Computed values

Q: What does r²SCAN give for Si4Sr3 (space group Immm, orthorhombic)?
A: The vF (rms) is 4.22 10⁵ m/s, the Drude plasma frequency for E ∥ a is 4.40 eV, the plasma frequency along the b axis is 2.05 eV and the c-axis plasma energy ħω_p is 2.14 eV.

Q: What does r²SCAN give for Co2In4SnZr4 (space group P2/m, monoclinic)?
A: The average volume per atom is 20.3 Å^3/atom.

Q: What does r²SCAN give for Bi2MoO6 (space group Pca21)?
A: The shear modulus of elasticity is 46 GPa and the Young's modulus is 103 GPa.

Task: estimate the rev-vdW-DF2 result for Ba2CuRh (space group P6_3/mmc, hexagonal).
Answer: crystallographic density Dx 5.37 g/cm3, energy above the lowest-energy combination of other phases -53 meV atom⁻¹ and electronic DOS g(EF) 0.31 per eV per atom

Q: What does Boltzmann equation in r²SCAN give for K3MnO3 (space group P2_1/c, monoclinic) (remark: without scattering by spins)?
A: The lattice thermal conductivity anisotropy κ_max/κ_min at room temperature (r2SCAN) is 1.57, the lowest directional κL at room temperature (r2SCAN) is 1.36 W/(m·K) and the average κL at room temperature (BTE, r2SCAN) is 1.63 W/(m·K).

Q: What does Boltzmann equation in r²SCAN give for BaMg2P2 (space group P-3m1)?
A: The r2SCAN BTE coherent share of κ_lat at room temperature is 1.00 %, the ratio of maximum to minimum directional lattice thermal conductivity at room temperature from the Boltzmann transport equation with the r2SCAN functional is 1.37, the smallest principal value of the lattice thermal conductivity tensor at room temperature from the Boltzmann transport equation with r²SCAN is 5.19 W/(m·K), the r2SCAN BTE mode-averaged phonon linewidth normalized by frequency at room temperature is 1.20 % and the average κL at room temperature (BTE, r2SCAN) is 6.47 W/(m·K).

Q: What does r²SCAN give for Co5Ru2Si (space group Pbam, orthorhombic)?
A: The shear modulus of elasticity is 85 GPa and the Young's modulus is 225 GPa.

Q: What does r²SCAN give for SSc6Se2 (space group P2_1/c, monoclinic)?
A: The compression modulus is 76 GPa.

Task: estimate the r²SCAN result for mackinawite (FeS) (space group P4/nmm, tetragonal) (treated as non-magnetic).
Answer: enthalpy of formation -0.31 eV/atom
As measured, FeS (troilite, P-62c) has a formation enthalpy of -100 kJ/mol, or -0.5182 eV/atom (298.15 K).

Q: What does r²SCAN give for Co5Ga (space group C2/m, monoclinic)?
A: The vF (rms) is 4.40 10⁵ m/s, the Drude plasma frequency for E ∥ a is 5.92 eV, the plasma frequency along the b axis is 5.94 eV and the c-axis plasma energy ħω_p is 5.32 eV.

Q: What does derived from AMSET without the carriers' screening of phonons (r²SCAN's bands fitted to HSE06's, with spin-orbit coupling), and from the phonons' Boltzmann equation (r²SCAN) give for CoScTe (space group F-43m)?
A: The figure of merit zT at 600 K and optimal hole doping, with κl scaled from its 300 K value is 0.238.

Q: What does r²SCAN give for GeLa2Pt3(20-25) (space group R-3m, rhombohedral)?
A: The E_vac − EF is 3.00 eV.

Q: What does r²SCAN give for Hg2NOTi4 (space group P-3m1, trigonal)?
A: The enthalpy of formation is -1.28 eV/atom.

Q: What does r²SCAN give for Al4Co5Mn (space group P4/mmm, tetragonal) (remark: the magnetic order is undecided)?
A: The magnetization M is 0.48 μB per atom.

Task: estimate the r²SCAN+rVV10 result for H3O2 (space group C2/c, monoclinic).
Answer: average volume per atom 7.6 Å^3/atom

Task: estimate the r²SCAN+rVV10 result for AsCdInS (space group P3m1, trigonal).
Answer: shear modulus of elasticity 22 GPa and Young's modulus 59 GPa